Sn2TaS4Se2 [P3m1] by HSE06+D3(BJ) (remark: doubtful: it includes the strain energy of another functional's geometry) → ΔHf -0.45 eV/atom
InTi4GeN2 [P-6m2] by PET-MAD-S 1.6 (machine-learned potential) → ΔHf -1.30 eV/atom
VW2Se4Te2 [P3m1] by vdW-DF-C09 (remark: doubtful: it includes the strain energy of another functional's geometry) → ΔHf -0.38 eV/atom
Ni2CuIO6 [R3] by HSE06 (remark: doubtful: it includes the strain energy of another functional's geometry) → ΔHf -0.70 eV/atom
CdSrRb2As2 [P-4m2] by r2SCAN → ΔHf -0.78 eV/atom
GaLiSe2 [Ibam] by r2SCAN+D3(BJ) → ΔHf -0.97 eV/atom
CdSb2 [P-3m1] by HSE06 (remark: doubtful: it includes the strain energy of another functional's geometry) → ΔHf 0.07 eV/atom
SnY2Te4 [P1], P1 ordering by r2SCAN → ΔHf -1.25 eV/atom
SnC [P-6m2] by TM (remark: doubtful: it includes the strain energy of another functional's geometry) → ΔHf 1.39 eV/atom
Pd2Co3Fe3 [Fmmm] by HSE06 (remark: doubtful: it includes the strain energy of another functional's geometry) → ΔHf -0.19 eV/atom
Ni5Ge [C2/m] by BEEF-vdW (remark: doubtful: it includes the strain energy of another functional's geometry) → ΔHf -0.14 eV/atom
AlMoVGe3 [Cm] by r2SCAN → ΔHf -0.13 eV/atom
Co3Pd2Ge3 [P3m1] by PBEsol → ΔHf -0.06 eV/atom
Ag4Au5Pd [Cmmm] by vdW-DF3-opt2 → ΔHf -0.07 eV/atom
Na2CsSb [R3m] by PBEsol → ΔHf -0.39 eV/atom
C3H5AuFN [P2_1/m] by r2SCAN+D4+SOC → ΔHf -0.23 eV/atom
ZnBaGeS4 [P2_1/m] by PET-OMAD-S (machine-learned potential) → ΔHf -0.97 eV/atom
Pt2SnS2Se4 [Cm] by rev-vdW-DF2 → ΔHf -0.42 eV/atom
OsCaN3 [Cmcm] by OFR2 (remark: doubtful: it includes the strain energy of another functional's geometry) → ΔHf -0.20 eV/atom
AlPt2Hf [Fm-3m] by HSE06 → ΔHf -1.15 eV/atom
P4Te3 [R-3m] by MS-B86bl → ΔHf 0.30 eV/atom
TiNaS2 [P-3m1] by RPA@r2SCAN → ΔHf -1.62 eV/atom
In3Pd2RhY2La [Amm2] by LAK → ΔHf -0.81 eV/atom
CdGa2O4 [P-42m] by r2SCAN → ΔHf -1.76 eV/atom; vs experimental value: CdGa2O4 (Fd-3m): formation enthalpy = -1355 kJ/mol, or -2.0064 eV/atom (298 K)